First-principles data

Task: estimate the r²SCAN result for NbIrZn [Cmcm].
Answer: absorption of a small sphere in water (400 to 700 nm) 11 μm²/μm³ and absorption of a small sphere in water (700 to 1350 nm) 4.8 μm²/μm³

Task: estimate the r²SCAN result for Nb$_{4}$W$_{3}$ [Cm].
Answer: interband ε2 (0.5 eV) 100, interband ε2 (0.75 eV) 43, interband ε2 (1 eV) 29, interband ε2 (1.25 eV) 23, interband ε2 (1.5 eV) 23 and interband ε2 (2 eV) 23

Q: What does r²SCAN give for Li$_{4}$PaS$_{5}$ [I4/m]?
A: The computed whole band gap of the insulating spin is 2.35 eV.

Task: estimate the r²SCAN result for Mg$_{8}$Rh$_{2}$In [C2/m].
Answer: resistivity times mean free path along worst axis 21.8 ×10⁻¹⁶ Ω m²